Relaxed structures from a DFT study of Fe on Si's site at the C core of the 90° Shockley partial in SiC (F-43m)

They can include metastable forms and reference structures, such as a clean host or a free molecule. Learned potentials proposed many of the starting structures, and made any amorphous part.

The defect in the dipole's cell (C288FeSi287, charge -1, net moment 3 μB), relaxed in r2SCAN:
576
Lattice="15.0888 -15.1411 0.0158 16.9147 15.1411 -0.0209 0 0 12.3218" pbc="T T T"
Si 17.451 -12.285 0.012
C 12.042 -10.425 0.01
Si 13.824 -9.786 0.009
C 8.44 -7.877 0.017
C 13.82 -7.887 0.006
Si 15.606 -7.257 0.005
C 15.649 -5.364 0.004
C 20.937 -5.374 0.005
Si 22.714 -4.772 0.021
Si 6.6 -4.691 0.012
C 22.779 -2.885 0.025
C 27.858 -2.947 0.022
C 6.525 -2.8 0.007
Si 2.873 -2.193 0.013
Si 14.038 -2.199 0.001
C 2.613 -0.306 0.033
C 14.296 -0.316 0.002
Si 0.804 0.32 0.005
Si 6.048 0.363 0.017
C 27.233 2.133 0.001
C 16.276 2.21 -0.004
Si 23.52 2.776 0.049
Si 12.823 2.895 -0.001
C 18.151 4.734 -0.001
C 23.531 4.712 0.039
C 12.866 4.76 0.004
Si 25.341 5.327 0.002
Si 14.629 5.373 0.002
Si 19.949 5.358 0.004
C 9.34 7.239 -0.004
C 14.638 7.248 0.006
C 19.965 7.257 0.002
Si 11.105 7.848 0.018
Si 16.401 7.886 0
Si 21.754 7.895 0.007
C 11.085 9.705 0.046
C 16.365 9.771 -0.002
C 21.73 9.797 -0.003
Si 12.834 10.34 0.012
Si 18.127 10.41 -0.006
C 18.031 12.298 -0.013
Si 14.47 12.903 -0.013
Si 10.913 0.499 0.137
Si 24.562 -2.277 0.175
C 25.162 -0.499 0.747
Si 8.812 0.505 1.166
C 9.411 -2.731 1.448
C 26.65 -0.52 1.393
C 13.04 -12.941 1.546
Si 14.802 -12.3 1.549
C 14.733 -10.408 1.548
C 20.029 -10.366 1.53
Si 16.5 -9.773 1.547
C 11.128 -7.888 1.547
C 16.491 -7.885 1.545
C 21.777 -7.881 1.537
Si 12.927 -7.257 1.547
Si 23.548 -7.291 1.549
Si 18.262 -7.249 1.543
C 12.968 -5.353 1.547
C 18.298 -5.367 1.542
C 7.55 -5.292 1.548
Si 9.368 -4.66 1.508
Si 14.775 -4.731 1.545
Si 20.075 -4.748 1.543
C 20.162 -2.864 1.537
C 14.884 -2.838 1.546
Si 21.943 -2.263 1.549
Si 11.34 -2.152 1.526
Si 16.705 -2.204 1.536
C 22.196 -0.374 1.484
C 16.942 -0.318 1.523
Si 18.772 0.313 1.493
Si 30.165 0.304 1.512
C 3.257 2.23 1.534
C 13.646 2.217 1.54
C 18.954 2.202 1.528
C 8.446 2.318 1.465
Si 26.253 2.716 1.548
Si 15.424 2.847 1.539
Si 20.789 2.809 1.531
Si 4.978 2.905 1.516
Si 10.198 2.945 1.524
C 15.494 4.733 1.541
C 20.84 4.717 1.543
C 26.237 4.665 1.539
C 10.218 4.793 1.537
Si 6.695 5.404 1.507
Si 11.989 5.377 1.544
Si 17.274 5.367 1.54
C 17.29 7.258 1.541
Si 13.751 7.864 1.549
Si 19.07 7.893 1.54
C 19.041 9.789 1.537
Si 15.464 10.391 1.539
Si 20.82 10.436 1.536
C 15.376 12.275 1.529
Si 17.109 12.93 1.526
C 16.886 14.82 1.521
Si 11.122 -9.81 1.551
Si 7.543 -7.228 1.559
C 23.548 -5.445 1.558
Si 25.3 -4.84 1.624
C 3.824 -2.809 1.557
Si 26.991 -2.352 1.578
Si 5.609 -2.141 1.569
C 5.335 -0.254 1.614
C 11.757 -0.3 1.588
Si 3.477 0.345 1.565
Si 13.502 0.326 1.557
Si 22.648 5.344 1.57
C 11.99 7.237 1.556
C 22.661 7.267 1.553
C 13.72 9.735 1.555
C 25.282 -3.006 1.719
C 24.369 2.128 1.653
Si 23.949 0.24 1.886
C 9.091 -0.276 2.893
Si 8.602 -2.103 3.021
C 29.297 -0.343 3.027
Si 21.353 0.273 3.011
Si 27.428 0.25 2.982
Si 7.575 2.948 3.014
C 7.578 4.802 3.041
C 15.709 -12.927 3.09
Si 17.458 -12.286 3.093
C 12.046 -10.424 3.089
C 17.392 -10.402 3.087
Si 13.828 -9.785 3.088
Si 19.147 -9.759 3.08
C 8.44 -7.88 3.096
C 13.823 -7.888 3.086
C 19.132 -7.887 3.082
Si 15.607 -7.257 3.085
Si 20.897 -7.271 3.079
Si 10.235 -7.232 3.083
C 15.649 -5.366 3.083
C 20.909 -5.414 3.083
C 10.258 -5.301 3.071
Si 22.677 -4.84 3.09
Si 12.082 -4.705 3.086
Si 17.436 -4.734 3.081
Si 6.652 -4.633 3.094
C 22.685 -3.014 3.087
C 27.867 -2.925 3.121
C 12.167 -2.806 3.095
C 17.542 -2.847 3.078
C 6.647 -2.665 3.092
Si 2.866 -2.195 3.09
Si 14.029 -2.193 3.089
Si 19.336 -2.22 3.073
C 2.622 -0.305 3.089
C 14.298 -0.31 3.109
C 19.554 -0.332 3.051
Si 0.818 0.322 3.073
Si 10.864 0.345 3.091
Si 16.107 0.322 3.082
C 11.013 2.235 3.059
C 16.282 2.21 3.076
C 21.653 2.163 3.093
C 27.24 2.157 3.067
C 5.819 2.353 3.068
Si 18.083 2.841 3.071
Si 29.024 2.814 3.061
Si 12.788 2.851 3.075
C 12.846 4.73 3.083
C 18.155 4.736 3.077
C 23.539 4.694 3.13
Si 25.348 5.327 3.085
Si 9.341 5.399 3.073
Si 14.619 5.357 3.082
Si 19.953 5.362 3.081
C 14.631 7.236 3.087
C 9.339 7.251 3.081
C 19.974 7.27 3.08
Si 11.11 7.843 3.102
Si 16.397 7.88 3.081
Si 21.768 7.914 3.086
C 11.097 9.691 3.131
C 16.363 9.767 3.079
C 21.761 9.838 3.077
Si 12.836 10.345 3.102
Si 18.124 10.408 3.075
C 18.028 12.296 3.067
Si 14.475 12.91 3.065
Si 6.011 0.503 3.215
Si 23.529 2.767 3.181
Si 24.369 -2.337 3.261
C 23.836 -0.507 3.752
Si 8.104 0.511 4.25
C 22.299 -0.496 4.408
C 8.435 2.321 4.549
C 13.035 -12.94 4.626
Si 14.802 -12.302 4.63
C 14.731 -10.41 4.629
C 20.027 -10.362 4.63
Si 11.145 -9.784 4.63
Si 16.5 -9.775 4.627
C 11.139 -7.873 4.623
C 16.488 -7.887 4.626
C 21.778 -7.879 4.62
Si 12.934 -7.25 4.625
Si 18.259 -7.254 4.622
Si 23.549 -7.282 4.636
Si 7.542 -7.229 4.637
C 12.974 -5.353 4.622
C 18.29 -5.375 4.623
C 23.548 -5.428 4.643
C 7.549 -5.296 4.633
Si 20.066 -4.764 4.621
Si 9.365 -4.663 4.623
Si 14.778 -4.731 4.623
C 20.141 -2.891 4.618
C 3.807 -2.826 4.625
C 14.889 -2.842 4.622
C 9.404 -2.733 4.619
Si 21.914 -2.324 4.609
Si 26.969 -2.278 4.638
Si 16.704 -2.205 4.618
Si 5.575 -2.142 4.629
C 26.744 -0.385 4.56
C 16.94 -0.319 4.617
Si 3.416 0.337 4.648
Si 13.438 0.337 4.646
Si 18.743 0.317 4.596
Si 30.158 0.306 4.579
C 3.25 2.231 4.623
C 13.634 2.218 4.62
C 18.944 2.207 4.613
Si 15.421 2.843 4.615
Si 20.772 2.825 4.616
Si 26.337 2.804 4.637
Si 4.974 2.911 4.62
Si 10.192 2.9 4.597
C 15.492 4.729 4.62
C 20.834 4.727 4.624
C 26.276 4.713 4.622
C 10.214 4.765 4.608
Si 22.643 5.35 4.646
Si 6.697 5.402 4.593
Si 11.984 5.366 4.625
Si 17.273 5.364 4.618
C 11.989 7.228 4.638
C 17.289 7.254 4.62
C 22.66 7.269 4.63
Si 13.751 7.859 4.629
Si 19.068 7.889 4.62
C 13.724 9.729 4.633
C 19.037 9.783 4.615
Si 15.466 10.392 4.62
Si 20.814 10.428 4.615
C 15.379 12.28 4.61
Si 17.114 12.931 4.607
C 16.894 14.823 4.59
Si 25.307 -4.826 4.682
C 25.285 -2.976 4.737
Si 11.298 -2.155 4.65
C 5.162 -0.279 4.683
C 11.576 -0.271 4.694
C 24.554 2.148 4.739
Si 24.996 0.259 4.957
C 7.824 -0.282 5.961
Si 21.504 0.267 6.037
Si 8.32 -2.136 6.093
C 19.627 -0.335 6.097
C 29.363 -0.344 6.132
Si 27.565 0.258 6.096
C 21.681 2.167 6.13
C 5.871 2.258 6.145
Si 7.585 2.935 6.102
C 7.577 4.79 6.127
Si 9.343 5.386 6.147
C 18.034 12.298 6.15
Si 14.475 12.904 6.148
C 15.704 -12.927 6.174
Si 17.452 -12.285 6.174
C 12.05 -10.416 6.172
C 17.392 -10.397 6.169
Si 13.831 -9.781 6.171
Si 19.145 -9.742 6.163
C 8.441 -7.877 6.177
C 13.822 -7.884 6.168
C 19.137 -7.868 6.163
Si 15.607 -7.255 6.167
Si 20.907 -7.252 6.161
Si 10.24 -7.241 6.165
C 15.647 -5.364 6.166
C 20.931 -5.38 6.165
C 10.273 -5.327 6.151
Si 22.706 -4.783 6.182
Si 6.6 -4.691 6.172
Si 12.092 -4.716 6.162
Si 17.436 -4.733 6.163
C 22.76 -2.9 6.181
C 27.854 -2.926 6.172
C 6.525 -2.799 6.167
C 12.198 -2.824 6.161
C 17.543 -2.845 6.16
Si 2.874 -2.193 6.175
Si 14.038 -2.199 6.163
Si 19.343 -2.218 6.15
C 2.616 -0.306 6.196
C 14.296 -0.316 6.163
Si 0.809 0.321 6.17
Si 16.097 0.321 6.151
Si 6.048 0.363 6.178
C 16.275 2.209 6.157
C 27.262 2.156 6.171
C 11.069 2.344 6.153
Si 18.077 2.843 6.152
Si 23.539 2.768 6.22
Si 29.036 2.825 6.159
Si 12.823 2.895 6.16
C 18.15 4.734 6.159
C 23.541 4.696 6.183
C 12.866 4.759 6.166
Si 25.347 5.331 6.166
Si 14.63 5.372 6.163
Si 19.947 5.36 6.162
C 9.341 7.24 6.157
C 14.639 7.246 6.167
C 19.964 7.259 6.162
Si 11.106 7.848 6.179
Si 16.402 7.885 6.161
Si 21.753 7.897 6.165
C 11.086 9.708 6.206
C 16.367 9.77 6.159
C 21.729 9.798 6.157
Si 12.833 10.348 6.168
Si 18.129 10.41 6.156
Si 24.531 -2.321 6.327
Si 10.914 0.498 6.298
C 25.062 -0.5 6.758
Si 8.813 0.505 7.327
C 26.589 -0.504 7.485
C 9.412 -2.73 7.61
C 22.164 -0.37 7.625
C 8.446 2.318 7.626
C 13.043 -12.939 7.713
Si 14.803 -12.299 7.715
C 14.733 -10.408 7.711
C 20.028 -10.366 7.691
Si 11.123 -9.809 7.715
Si 16.501 -9.772 7.709
C 11.128 -7.887 7.708
C 16.491 -7.885 7.706
C 21.776 -7.881 7.698
Si 12.927 -7.256 7.709
Si 23.548 -7.292 7.71
Si 7.543 -7.227 7.72
Si 18.262 -7.249 7.704
C 12.968 -5.353 7.708
C 18.296 -5.368 7.703
C 23.546 -5.446 7.718
C 7.55 -5.291 7.708
Si 9.368 -4.66 7.67
Si 14.775 -4.731 7.707
Si 20.073 -4.749 7.704
C 20.158 -2.865 7.697
C 3.825 -2.809 7.718
C 14.884 -2.838 7.708
Si 21.936 -2.261 7.71
Si 26.974 -2.339 7.719
Si 11.341 -2.152 7.687
Si 16.704 -2.204 7.7
Si 5.61 -2.141 7.73
C 11.757 -0.3 7.75
C 16.94 -0.319 7.687
Si 3.478 0.345 7.727
Si 13.502 0.326 7.719
Si 18.768 0.313 7.658
Si 30.165 0.306 7.682
C 3.257 2.23 7.696
C 13.646 2.216 7.701
C 18.954 2.202 7.684
Si 26.253 2.72 7.718
Si 15.424 2.846 7.7
Si 20.788 2.812 7.687
Si 4.979 2.905 7.678
Si 10.198 2.945 7.685
C 15.495 4.732 7.702
C 20.84 4.719 7.698
C 26.238 4.666 7.701
C 10.218 4.793 7.698
Si 22.647 5.346 7.721
Si 6.695 5.404 7.668
Si 11.989 5.377 7.705
Si 17.274 5.367 7.7
C 11.99 7.238 7.717
C 17.291 7.258 7.702
C 22.662 7.268 7.705
Si 13.751 7.865 7.707
Si 19.071 7.893 7.701
C 13.72 9.736 7.708
C 19.042 9.789 7.698
Si 15.465 10.391 7.699
Si 20.82 10.436 7.697
C 15.375 12.275 7.688
Si 17.109 12.93 7.688
C 16.886 14.82 7.683
Si 25.298 -4.841 7.784
C 5.335 -0.254 7.775
C 24.365 2.128 7.804
C 25.274 -3.004 7.866
Si 23.923 0.254 7.996
C 9.091 -0.276 9.054
C 17.392 -10.402 9.248
Si 13.823 -9.79 9.25
Si 19.147 -9.759 9.242
C 13.821 -7.891 9.247
C 19.133 -7.886 9.243
Si 15.606 -7.258 9.246
Si 20.898 -7.269 9.24
Si 10.234 -7.233 9.246
C 15.649 -5.367 9.245
C 20.91 -5.411 9.244
C 10.258 -5.301 9.232
Si 12.082 -4.705 9.248
Si 17.438 -4.733 9.243
C 22.696 -3.01 9.244
C 17.545 -2.846 9.24
Si 19.341 -2.218 9.237
Si 8.602 -2.103 9.182
C 19.563 -0.331 9.216
C 29.274 -0.346 9.176
Si 27.36 0.233 9.16
Si 0.816 0.321 9.236
Si 16.109 0.322 9.246
Si 21.365 0.282 9.17
C 27.215 2.14 9.234
C 11.013 2.235 9.22
C 16.283 2.21 9.237
C 21.643 2.172 9.245
C 5.82 2.353 9.23
Si 18.085 2.841 9.232
Si 29.006 2.802 9.229
Si 7.575 2.948 9.175
Si 12.789 2.851 9.236
C 12.846 4.731 9.243
C 18.157 4.736 9.238
C 7.578 4.802 9.203
Si 25.343 5.327 9.25
Si 9.341 5.399 9.234
Si 14.619 5.358 9.242
Si 19.955 5.362 9.241
C 9.338 7.25 9.243
C 14.631 7.237 9.246
C 19.975 7.269 9.24
Si 16.397 7.88 9.242
Si 21.77 7.913 9.245
C 16.362 9.766 9.239
C 21.762 9.837 9.237
Si 18.124 10.407 9.236
C 18.027 12.295 9.228
Si 14.464 12.91 9.22
C 15.709 -12.927 9.253
Si 17.458 -12.286 9.255
C 12.039 -10.431 9.251
C 8.44 -7.878 9.257
Si 22.679 -4.837 9.251
Si 6.652 -4.634 9.255
C 27.86 -2.933 9.258
C 12.168 -2.806 9.257
C 6.647 -2.665 9.253
Si 2.865 -2.196 9.252
Si 14.029 -2.193 9.251
C 2.621 -0.305 9.25
C 14.299 -0.31 9.272
Si 10.864 0.346 9.252
Si 23.51 2.79 9.342
C 23.528 4.714 9.271
Si 11.108 7.844 9.263
C 11.093 9.692 9.29
Si 12.833 10.344 9.253
Si 24.389 -2.33 9.414
Si 6.011 0.503 9.377
C 23.881 -0.494 9.761
Si 8.104 0.511 10.411
C 22.366 -0.481 10.546
C 26.75 -0.481 10.724
Si 30.137 0.299 10.738
C 8.436 2.321 10.71
C 16.885 14.822 10.748
C 13.026 -12.946 10.786
Si 14.794 -12.306 10.791
C 14.728 -10.413 10.79
C 20.027 -10.362 10.791
Si 11.13 -9.795 10.791
Si 16.497 -9.776 10.789
C 11.136 -7.877 10.784
C 16.488 -7.887 10.787
C 21.778 -7.879 10.781
Si 12.931 -7.254 10.786
Si 18.26 -7.252 10.783
Si 23.547 -7.282 10.798
Si 7.542 -7.229 10.798
C 12.973 -5.354 10.783
C 18.295 -5.371 10.784
C 23.546 -5.43 10.805
C 7.549 -5.296 10.794
Si 20.073 -4.757 10.783
Si 25.302 -4.825 10.846
Si 9.365 -4.662 10.784
Si 14.778 -4.732 10.784
C 20.159 -2.881 10.779
C 3.807 -2.828 10.786
C 14.891 -2.842 10.784
C 9.404 -2.733 10.78
Si 21.943 -2.311 10.769
Si 26.982 -2.307 10.8
Si 11.298 -2.155 10.811
Si 16.707 -2.204 10.781
Si 5.574 -2.142 10.79
C 5.161 -0.28 10.844
C 16.946 -0.319 10.78
Si 3.415 0.336 10.809
Si 13.438 0.338 10.807
Si 18.754 0.317 10.762
C 3.25 2.23 10.784
C 13.635 2.219 10.78
C 18.943 2.208 10.775
Si 15.422 2.844 10.777
Si 20.77 2.825 10.777
Si 26.261 2.757 10.796
Si 4.974 2.911 10.781
Si 10.192 2.9 10.758
C 15.492 4.731 10.781
C 20.835 4.727 10.786
C 26.264 4.7 10.782
C 10.214 4.765 10.769
Si 6.696 5.402 10.754
Si 11.983 5.367 10.786
Si 17.274 5.364 10.779
Si 22.644 5.352 10.808
C 11.988 7.229 10.798
C 17.289 7.254 10.781
C 22.66 7.272 10.79
Si 13.749 7.86 10.788
Si 19.069 7.888 10.781
C 13.72 9.729 10.79
C 19.037 9.782 10.776
Si 15.462 10.392 10.779
Si 20.814 10.426 10.776
C 15.372 12.279 10.767
Si 17.107 12.931 10.766
C 25.284 -2.979 10.899
C 11.576 -0.27 10.855
C 24.448 2.237 10.873
Fe 24.905 0.261 11.189
C 7.824 -0.282 12.122
Si 27.517 0.223 12.25
Si 21.55 0.274 12.203
C 15.703 -12.928 12.332
C 17.391 -10.397 12.329
Si 19.145 -9.741 12.323
C 19.139 -7.867 12.324
Si 10.238 -7.243 12.325
Si 20.91 -7.248 12.322
C 10.273 -5.327 12.312
Si 12.092 -4.717 12.323
Si 17.439 -4.732 12.323
C 12.198 -2.824 12.321
C 17.549 -2.843 12.32
Si 19.354 -2.214 12.31
Si 8.32 -2.136 12.254
C 19.652 -0.333 12.259
C 29.353 -0.347 12.292
Si 16.098 0.322 12.311
C 21.67 2.17 12.3
C 5.871 2.258 12.306
C 11.069 2.344 12.313
Si 18.078 2.843 12.314
Si 29.012 2.81 12.313
Si 7.585 2.935 12.263
C 7.576 4.79 12.288
Si 9.343 5.386 12.308
